Calculated properties

formula & case & theory & remark & gas-phase electronic contribution to the activation free energy at 25 °C [kJ/mol] & continuum solvation contribution to the Gibbs energy of activation at 25 °C [kJ/mol] & zero-point correction to the Gibbs free energy barrier at 25 °C [kJ/mol] & finite-temperature enthalpy correction to the Gibbs free energy barrier (without ZPVE) at 25 °C [kJ/mol] & entropic component of the activation free energy (−TΔS, 25 °C) [kJ/mol] \\
\hline
the aqueous cleavage of the B-O bond of BF2-OSi(OH)3 (a cluster model of borosilicate glass) by OH⁻ & 3 further explicit waters, etchant at 1 mol/L, associative path & ωB97M-V/SMD//B3LYP-D4 & this method missed its lab check; rough, as its top isn't a saddle & 107.7 & 7.7 & -12.1 & 4.1 & -11.8 \\
aqueous cleavage of the Si-C bond of Si(OH)3-CH2NH2 (a cluster model of a low-k film, as made or after a plasma) by HF & associative pathway, 3 additional explicit waters, etchant concentration 1 mol/L & ωB97M-V/SMD//B3LYP-D4 & this method missed its lab check & 89.4 & 23.0 & -3.5 & -0.8 & 1.9 \\
Ge-Si bond-breaking step in wet etching of SiGe (modeled by the GeH2(OH)-SiH3 cluster) by liquid water & in neat water with 3 additional explicit waters, direct route without adduct formation & ωB97M-V/SMD//B3LYP-D4 & this method missed its lab check; ωB97M-V's barriers for Ge and SiGe are far above those from measured etch rates & 215.3 & -84.7 & -1.1 & -0.3 & 39.2 \\
breaking of the silicon-silicon bond in SiH2(OH)-SiF3 (a molecular model of silicon) by the OH⁻ ion in water & associative pathway, 3 additional explicit waters, etchant concentration 1 mol/L & ωB97M-V/SMD//B3LYP-D4 & this method missed its lab check & 71.7 & -10.8 & -10.5 & -2.1 & 3.9 \\
aqueous-phase Ge–H scission of Ge(OH)3-H by the HF2⁻ ion & associative pathway, 3 additional explicit waters, etchant concentration 1 mol/L & ωB97M-V/SMD//B3LYP-D4 & this method missed its lab check; ωB97M-V's barriers for Ge and SiGe are far above those from measured etch rates & -23.7 & 75.6 & 6.5 & -1.6 & 55.6 \\
Si–O bond cleavage by aqueous OH⁻ at Si(OH)2-O in the Si(OH)2O(SiH2O) ring (a cluster model of strained SiO2) & associative pathway, 3 additional explicit waters, etchant concentration 1 mol/L & ωB97M-V/SMD//B3LYP-D4 & this method missed its lab check & 59.0 & -17.1 & -8.3 & -4.0 & 11.2 \\
the aqueous cleavage of the Si-Si bond of Si(SiH3)2(OH)-SiH3 (a cluster model of silicon) by HF with acetic acid & 3 further explicit waters, etchant at 1 mol/L, its parts already together, associative path & ωB97M-V/SMD//B3LYP-D4 & this method missed its lab check & 54.9 & -26.9 & 1.6 & -0.1 & 57.3 \\
the aqueous cleavage of the Ti-N bond of Ti(NH2)3-NHTi(NH2)3 (a cluster model of a nitrogen-rich nitride of Ti) by H2O2 (keeping its O-O bond) & 3 further explicit waters, etchant at 1 mol/L, a path on which the metal first binds the new group & ωB97M-V/SMD//B3LYP-D4 & this method missed its lab check; another path, with a much lower barrier, may be taken instead; the metal has fewer neighbors than in many solids, so may react far more easily than its film; the metal may hold too few waters; ωB97M-V's barriers on metals are below measured ones; forms with a further bridge, which can be much lower, were left out & -22.5 & 55.4 & 0.4 & -2.2 & 5.2 \\
aqueous-phase attack of the HF2⁻ ion that cleaves the Si–N bond of Si(NH2)2(OH)-NH2 (a cluster representing silicon nitride) & associative pathway, 3 additional explicit waters, etchant concentration 1 mol/L & ωB97M-V/SMD//B3LYP-D4 & this method missed its lab check; ωB97M-V's Si-N barriers are far below those from measured etch rates & -46.0 & 10.1 & 19.8 & 0.1 & 49.8 \\
Si-N bond scission by aqueous HCl in Si(NH2)2(OH)-NHSiH3 (a model cluster for Si3N4) & associative reaction path, 1 M etchant as a preformed complex, 3 added explicit waters & ωB97M-V/SMD//B3LYP-D4 & this method missed its lab check; probably overstates the barrier, as another protonated group would leave first; ωB97M-V's Si-N barriers are far below those from measured etch rates & 115.7 & -21.7 & 2.1 & -4.1 & 11.0 \\
aqueous cleavage of the Si-O bond of Si(OH)3-OSO2OH (a cluster model of SiO2 in sulfuric acid) by OH⁻ & associative pathway, 3 additional explicit waters, etchant concentration 1 mol/L & ωB97M-V/SMD//B3LYP-D4 & this method missed its lab check & 32.7 & -2.9 & -0.4 & -7.8 & 18.1 \\
the aqueous cleavage of the Si-Si bond of Si(SiH3)(OH)F-SiH3 (a cluster model of silicon) by water & 3 further explicit waters, in pure water, associative path & ωB97M-V/SMD//B3LYP-D4 & this method missed its lab check & 104.7 & -68.1 & -0.6 & -2.4 & 46.8 \\
the aqueous cleavage of the B-F bond of [B(OH)2F-F]⁻ by water (helped by HF) & 3 further explicit waters, etchant at 1 mol/L, dissociative path & ωB97M-V/SMD//B3LYP-D4 & this method missed its lab check & -87.8 & 80.9 & 12.5 & -3.8 & 59.3 \\
aqueous-phase attack of the OH⁻ ion that cleaves the Si–N bond of Si(NH2)3-NH2 (a cluster representing silicon nitride) & associative pathway, 3 additional explicit waters, etchant concentration 1 mol/L & ωB97M-V/SMD//B3LYP-D4 & this method missed its lab check; ωB97M-V's Si-N barriers are far below those from measured etch rates & -41.5 & 40.2 & 15.4 & -4.4 & 60.7 \\
aqueous reaction in which a water molecule, assisted by NH3, cleaves the Si-F bond of Si(OH)3-F & associative pathway, 3 additional explicit waters, etchant concentration 1 mol/L & ωB97M-V/SMD//B3LYP-D4 & this method missed its lab check & -19.0 & -15.0 & 14.1 & -3.5 & 59.9 \\
the aqueous cleavage of the Si-O bond of SiF2-O in the ring SiF2O(SiH2O)2 (a cluster model of strained SiO2) by HF2⁻ & 3 further explicit waters, etchant at 1 mol/L, associative path & ωB97M-V/SMD//B3LYP-D4 & this method missed its lab check & -84.7 & 45.5 & 7.3 & 2.9 & 47.1 \\